When LiSnF3 in P2_1/c, #14 is calculated with the Bethe-Salpeter equation for an X-ray absorption spectrum (on r2SCAN's bands) (remark: at one of F's 3 sites), the cross-section at the first peak of the F K edge by the Bethe-Salpeter equation is 0.94 Mb.
When CsNaF2 in Cmcm is calculated with the Bethe-Salpeter equation for an X-ray absorption spectrum (on r2SCAN's bands) (remark: at one of F's 2 sites), the cross-section at the first peak of the F K edge by the Bethe-Salpeter equation is 2.14 Mb.
We ran the Bethe-Salpeter equation for an X-ray absorption spectrum (on r2SCAN's bands) on SrYF5 in C2/c, #15 (remark: at one of F's 3 sites) and found that its cross-section at the first peak of the F K edge by the Bethe-Salpeter equation is 0.51 Mb.
We ran the Bethe-Salpeter equation for an X-ray absorption spectrum (on r2SCAN's bands) on InF3 in R-3c, #167 and found that its cross-section at the first peak of the F K edge by the Bethe-Salpeter equation is 1.30 Mb.